## Mn4RhAu3Sb4 (P-43m, #215)
LAK results
theoretical band gap: 0.00 eV

## LaBi2Sb2 (Cmcm, #63), (001) facet, slab thickness = 7.1 Å
DFT (LDA) results
theoretical band gap: 0.00 eV

## half-Heusler ZrIrAs, (110) facet, slab thickness = 17.2 Å
mTASK results
remark: doubtful: the gap is so narrow that the bands may be crossed or inverted
theoretical band gap: 0.14 eV

## PdIn2 (Fm-3m, #225)
HISS results
theoretical band gap: 0.00 eV

## Ba2Sr2SiGe (P-4m2, #115)
PBEsol+D3(BJ) results
theoretical band gap: 0.29 eV

## Y2PtAs2, (11-20) thin film, thickness t ≈ 8 Å (ordered-cell indices), Ag substitution at the outermost Pt sites
DFT (r2SCAN) results
theoretical band gap: 0.00 eV

## BaSn2O3 (C2/c, #15), (110) facet, slab thickness = 5.0 Å
HISS+SOC results
theoretical band gap: 2.78 eV

## Mg3CdSeTe3 (Amm2, #38)
hybrid DFT (HSE06) results
theoretical band gap: 2.22 eV